| crystal | symmetry | system | functional | remark | principal ²⁹Si hyperfine value (smallest in size) [MHz] | principal ²⁹Si hyperfine value (middle in size) [MHz] | principal ²⁹Si hyperfine value (largest in size) [MHz] |
|---|---|---|---|---|---|---|---|
| diamond cubic silicon | Fd-3m, No. 227 | Al(Si)-Au(Si), charge +1, spin 1/2, about Cs symmetry, nucleus: Si with 3 Si at 2.33 to 2.37 Å and 1 Au at 2.45 Å, 4.12 Å from the atom with the most spin, mean of 2 alike | HSE06 hybrid DFT | rough, as it's sensitive to the k-mesh; the isotropic part lacks core polarization | -3.23 | -4.43 | -31.8 |
| 4H-SiC | P63mc | interstitial C next to interstitial F, 4H polytype, charge -2, spin 1/2, about Cs symmetry, nucleus: Si with 5 C at 1.86 to 1.95 Å, 1.87 Å from the atom with the most spin | HSE06 hybrid DFT | the isotropic part lacks core polarization | 21.3 | 21.7 | 22.1 |